{"compound": "ordered ZnS0.75Te0.25", "space_group": "Cm, monoclinic", "system": "(001) biaxial strain, ε = -2%", "method": "r²SCAN", "longest Zn bond length in the first coordination shell [Å]": 2.562, "(001) out-of-plane strain [%]": 1.798}
{"compound": "CdHg2Zn2Te5", "space_group": "Imm2", "system": "+0.75% uniaxial strain along [100]", "method": "GGA-PBEsol", "longest Zn bond length in the first coordination shell [Å]": 2.667, "average transverse strain [%]": -0.239}
{"compound": "CdZnW2O8", "space_group": "P2, monoclinic", "system": "uniaxially strained by -3% along [010]", "method": "LDA", "longest Zn bond length in the first coordination shell [Å]": 2.174, "average transverse strain [%]": 1.010}
{"compound": "NaZnHCl2", "space_group": "Pmmm", "system": "at 20 GPa", "method": "GGA-PBE", "longest Zn bond length in the first coordination shell [Å]": 1.586, "volumetric strain [%]": -24.09}
{"compound": "ordered Zn0.5Cd0.5O", "space_group": "Cm, monoclinic", "system": "(010) biaxial strain, ε = -1%", "method": "GGA-PBE", "longest Zn bond length in the first coordination shell [Å]": 2.043, "(010) out-of-plane strain [%]": 1.227}
{"compound": "MgZn6O7", "space_group": "C2/m, monoclinic", "system": "uniaxially strained by +2.4% along [010]", "method": "GGA-PBEsol", "longest Zn bond length in the first coordination shell [Å]": 2.167, "average transverse strain [%]": -0.712}
{"compound": "CdZn3O4", "space_group": "Amm2", "system": "+1.5% biaxial strain in the (001) plane", "method": "GGA-PBE", "longest Zn bond length in the first coordination shell [Å]": 2.068, "(001) out-of-plane strain [%]": -2.342}
{"compound": "Mg2ZnO3", "space_group": "Immm, orthorhombic", "system": "(001) biaxial strain, ε = +4.5%", "method": "GGA-PBEsol", "longest Zn bond length in the first coordination shell [Å]": 2.210, "(001) out-of-plane strain [%]": -2.193}
{"compound": "SrPtZn", "space_group": "Ima2, orthorhombic", "system": "(001) biaxial strain, ε = -1.6%", "method": "GGA-PBE", "remark": "doubtful", "longest Zn bond length in the first coordination shell [Å]": 2.737}
{"compound": "MgZn5O6", "space_group": "Cm, monoclinic", "system": "uniaxially strained by -1% along [100]", "method": "GGA-PBEsol", "longest Zn bond length in the first coordination shell [Å]": 1.988, "average transverse strain [%]": 0.355}
{"compound": "ZnCdSi2O6", "space_group": "Cm, monoclinic", "system": "(010) biaxial strain, ε = -0.75%", "method": "GGA-PBEsol", "longest Zn bond length in the first coordination shell [Å]": 1.963, "(010) out-of-plane strain [%]": 0.492}
{"compound": "ordered Mg0.5Zn0.5O", "space_group": "Pm, monoclinic", "system": "(010) biaxial strain, ε = +1%", "method": "GGA-PBE", "longest Zn bond length in the first coordination shell [Å]": 2.035, "(010) out-of-plane strain [%]": -0.950}